First-principles data

When K substituting for Rb in RbNbOBr4 (space group C2) (1 in 4) is calculated with rVV10, the substitution energy is 0.06 eV.

When the (100) face of tetragonal Ir₄Rh₅ (space group I4/mmm, tetragonal) (8.1 Å thick film) is calculated with PET-OMat-S (machine-learned potential), the surface energy is 2.52 J/m2.

When monoclinic C₆NbTa₂W₃ (space group Cm, monoclinic) is calculated with DFT (PBEsol), the near-Fermi-level density of states (DOS, window half-width ≈ 0.4 eV) is 0.510 states/eV per atom.

When H substituting for O (next to 1 Au and 2 Mn) in MnAuO3 (space group P-1) (1 in 18) is calculated with HISS (remark: not the ground state), the computed largest eigenvalue gap in the neighborhood of the Fermi level is 2.668 eV, the computed E_gap (HOMO-LUMO) is 2.668 eV, the total magnetic moment per cell is 25 μB and the highest spin moment of any atom is 4.274 μB.

We ran PET-OMAD-S (machine-learned potential) on the (10-11) face of rhombohedral CuPt₂ (space group R-3m, rhombohedral) (11.6 Å thick film) and found that its surface energy is 1.65 J/m2.

We ran DFT (r2SCAN) on a neutral missing aluminum atom (VAl) (13-fold site) in rhombohedral Al₄CoIr₂La (space group R-3m, rhombohedral) (32-atom simulation cell, with respect to the elemental phases) and found that its defect formation enthalpy ΔHf is 3.75 eV.

When K substituting for Ba in Ba2Pd3Ga4Sn (space group C222) (1 in 6) is calculated with AM05 (remark: doubtful: it includes the strain energy of another functional's geometry), the substitution energy is 1.67 eV.

We ran r²SCAN+SOC on a bismuth-on-hafnium substitution (BiHf) (15-fold site) in orthorhombic AlHf₃N (space group Cmcm, orthorhombic) (1-in-18 replacement) and found that its near-Fermi-level density of states (DOS, window half-width ≈ 0.4 eV) is 0.470 states/eV per atom.

When the (11-20) face of trigonal AlCoIr₂ (space group P3m1, trigonal) (4.1 Å thick film) is calculated with DFT (LDA) (remark: doubtful: it includes the strain energy of another functional's geometry), the surface energy is 3.13 J/m2.

When the (110) face of orthorhombic Ge₃Sn (space group Pmm2, orthorhombic) (7.1-Å-thick slab passivated with hydrogen) is calculated with hybrid DFT (HSE06), the E_vac − E_CBM is 3.28 eV.

When the (100) face of orthorhombic Cl₂H₂MnO (space group Pnma, orthorhombic) (4.4 Å thick film) is calculated with DFT (r2SCAN), the surface energy is 0.23 J/m2.

When hexagonal HfTe₂Ti (space group P-62m, hexagonal) is calculated with PET-OMat-S (machine-learned potential), the E_f is -0.64 eV per atom.